crystal & space group & case & method & remark & result \\
\hline
trigonal Mg3Zn3Mn2Mo7ON14 & P3m1 & temperature: 300 & r²SCAN & without scattering by spins & mean lattice thermal conductivity with one isotope of each element at 300 K by the Boltzmann equation in r2SCAN 20.30 W/(m K) \\
Sr2Pr3As4Br & R-3m & - & r2SCAN+rVV10 & - & bulk modulus 53 GPa \\
tetragonal GaSbO4 & P-421m & - & r2SCAN+rVV10 & - & bulk modulus 220 GPa \\
triclinic Mo8O15N & P1 & - & r²SCAN & - & volume 11 Å³ per atom \\
rhombohedral lithium titanium oxide (Li2TiO2) & R3m & - & HSE06 with spin-orbit coupling where it matters, at 300 K & - & density-of-states mass of the holes in HSE06 3.41 mₑ \\
Ca2TeBr2 & R3m & - & HSE06+D3 & - & formation energy -2.1 eV per atom \\
Os3IrB4 & P-6m2 & (40-41) surface & r²SCAN & - & surface energy 3.1 J/m² \\
orthorhombic Ba10Mg2Al2OsTa2W3O30 & Immm & - & r2SCAN+U & - & electronic permittivity 6.33; lowest optical vibration 60 cm⁻¹; highest vibration at Γ, with the longitudinal shift 819 cm⁻¹; largest principal Born charge of W 16.78 e; largest principal refractive index 2.97 \\